Computed values

HSE06 hybrid DFT gives BaC<sub>2</sub>Fe<sub>2</sub> in I4/mmm, no. 139 (+3% biaxial strain in the (001) plane) a minimum optical phonon frequency ω<sub>min</sub> at the Γ point (imaginary modes negative) of 83.69 cm^-1. DFT (PBEsol) gives Br<sub>6</sub>Cs<sub>2</sub>Pu in P-3m1, no. 164 (remark: doubtful: the gap is so narrow that the bands may be inverted) a conduction-band effective mass of 2.49 m_0. r2SCAN meta-GGA predicts that copper(I) chromite (CuCrO<sub>2</sub>) in Cmcm, no. 63 has a total magnetic moment per atom of 0.00 μ_B/atom. r2SCAN+D3(BJ) predicts that S<sub>4</sub>Se<sub>2</sub>Ti<sub>2</sub>Zr in P3m1, no. 156 (+0.5% biaxial strain in the (0001) plane) has a minimum optical phonon frequency ω<sub>min</sub> at the Γ point (imaginary modes negative) of 25.84 cm^-1.